Simulation summary

[HSE06 hybrid DFT] N dangling bond (backed by two Si and one Ga) near the interface of Si3N4 on the polar faces of GaN, 1.3 Å deep in a-Si3N4 on Ga-face GaN (0001), interface 1 (remark: one site in one model): spin-only total magnetic moment of the supercell, charge state +1 = 0.00 μ_B, minimum bond length at the N atom (N–Si bond), charge state +1 = 1.728 angstrom, IAO charge of the N atom, charge state +1 = -0.99 e
[HISS] diamond cubic elemental silicon (Fd-3m, no. 227), substitutional S atom next to a substitutional Se atom (S(Si)–Se(Si)), total spin moment of 1 μB in the +1 charge state and 0 μB in the 0 charge state (remark: depends on the cell's size; from an extrapolated curve; such barriers missed their lab check, and real ones can be far lower): classical electron-capture energy barrier from the crossing of the configuration-coordinate curves, initial charge +1 = 0.28 eV
[r2SCAN+rVV10] amorphous InGaZnO4 with 6.9 OH per nm², gain peak (mostly the O-H stretch of weakly hydrogen-bonded OH bonded to two Zn) in the infrared difference spectrum (after less before, reacting groups only, field normal to the surface, 20 cm-1 line width) of the step O-AlCl2* + H2O → O-AlCl(OH)* + HCl (earlier: AlCl3 monomer binds at O-H and loses Cl as HCl), 1.2 nm² cell (remark: not checked against measurements; one small patch, and a learned potential made the glass; noisy force constants; the product may have lower forms): integrated absorption intensity A gained per cell, as for one IR line of equal height = 12 km/mol
[HSE06 on r2SCAN geometries] a-In–Ga–Zn–O with cation ratio In:Ga:Zn = 2:1:1, O atom (bonded to 3 In and 1 Zn; 3.66 Å from the defect) at an O vacancy with one H 2.1 Å away (charge -1; as H on metal; the missing O was bonded to 2 In and 1 Ga; the metals nearest to the vacant site are Ga at 1.5 Å, In at 1.7 Å, In at 2.3 Å, Ga at 3.8 Å and In at 3.9 Å) (remark: such values missed their lab check; a learned potential made the glass; metals trap two of the electrons, and in HSE06 such forms are almost never as stable as charge +1; the sign means little, as η is near 1): C_Q(¹⁷O) = -3.11 MHz